Formula, Symmetry, Functional, Remark, ΔEf [eV per atom]
PtCoNi2Si2, P3m1, PET-OMat-S (machine-learned potential), -, -0.5
Cd4HgSe5, P63mc, DFT-PBEsol, -, -0.5
Cs2CaH2Cl2, P4/mmm, DFT (LDA), -, -1.4
ZrTiN2, Pmmn, WC, doubtful: it includes the strain energy of another functional's geometry, -1.8